According to HSE06-D3(BJ)//r2SCAN+rVV10 with a ωB97M-V cluster correction, the reaction O-AlMe2* + AcOH → O-AlMe(OAc)* + CH4 (co-reactant's ligand exchange; following O-H* + AlMe3 → O-AlMe2* + CH4; the grafted Al is bonded to one O and one OH of the surface) on α-cristobalite SiO2(101) with 4.9 single silanols per nm² (1.63 nm² cell) (remark: not checked against measurements; includes a rearrangement of the surface) has a binding energy of the reactant to the surface (negative if bound) of -0.97 eV. According to HSE06-D3(BJ)//r2SCAN+rVV10 with a ωB97M-V cluster correction, the etch step (*Si)2(*SiCl)SiCl + Br(g) → Si-Br-Si, with the radical bridging the two atoms whose bond has parted (Br• breaking the Si-Si dimer bond) on Si(100)-(2×1):Cl with one Cl on each dimer atom (1.18 nm² cell) (remark: not checked against measurements; without the halogen atom's spin-orbit coupling) has an adsorption energy E_ads prior to reaction, with negative values for exothermic adsorption of -0.19 eV.